Calculated properties

With r²SCAN+rVV10, we obtain for Cu(BF4)2 [C2/m] a maximum sphere-projected spin moment of 0.80 Bohr magnetons.

With r²SCAN, we obtain for Nb3MnB7 [Cmcm] a maximum sphere-projected spin moment of 1.51 Bohr magnetons.

With r²SCAN, we obtain for Sc₂MgZr [P4mm, No. 99] a maximum sphere-projected spin moment of 0.51 Bohr magnetons.

With r²SCAN+U+rVV10, we obtain for CsCo₂InCl₈ [R3̄, No. 148] a maximum sphere-projected spin moment of 2.56 Bohr magnetons.

With r²SCAN, we obtain for NiPd₄Au₂ [Cmmm, No. 65] a maximum sphere-projected spin moment of 1.12 Bohr magnetons.

With r²SCAN+U, we obtain for K2NiF4-type Sr₂CrO₄ a maximum sphere-projected spin moment of 1.67 Bohr magnetons.

With r²SCAN+U, we obtain for LiNiO₂ [C2/m, No. 12] a maximum sphere-projected spin moment of 0.97 Bohr magnetons.

With r²SCAN+U, we obtain for Cu3Ti2Ta2O12 [C2/m] a maximum sphere-projected spin moment of 0.70 Bohr magnetons.

With r²SCAN, we obtain for MgTaCoIr [F4̄3m, No. 216] a maximum sphere-projected spin moment of 1.51 Bohr magnetons.

Calculations on cubic perovskite SrMnO₃ with r²SCAN+U yield a maximum sphere-projected spin moment of 2.51 Bohr magnetons. In experiments on it, the ordered moment is 2.6 μB (cubic, for Mn, 77 K).

Calculations on RbAmO₂(CO₃) [P6₃/mmc, No. 194] with r²SCAN yield a maximum sphere-projected spin moment of 3.43 Bohr magnetons.

Calculations on NiAuF [Cmc2₁, No. 36] with r²SCAN yield a maximum sphere-projected spin moment of 1.39 Bohr magnetons, an average spin splitting in the highest 1 eV of occupied states of 0.030 eV, an average spin splitting in the lowest 1 eV of unoccupied states of 0.066 eV, a largest transport spin polarization of 24 % and an energy of the lowest competing magnetic order relative to the lowest altermagnetic order of 16 meV per magnetic atom.